First-principles data

At the PBE level, ZrTiSi2 [P21/m] (+0.5% biaxial strain in the (100) plane) shows a lattice constant a of 5.169 Å, a lattice constant b of 3.742 Å, a lattice constant c of 6.845 Å, a density of 4.899 g/cm³, a mean distance to the nearest neighbour of 2.555 Å and a shortest distance from Ti to its first shell of neighbours of 2.622 Å.

At the PET-OMat-S (machine-learned potential) level, RbAgAu6S4 (rubidium silver gold sulfide) [Cm] (ε = +2% along [010], all other strain components zero) shows an energy relative to the unstrained cell of 4.895 meV/atom and a uniaxial stress, positive in tension of 2.799 GPa.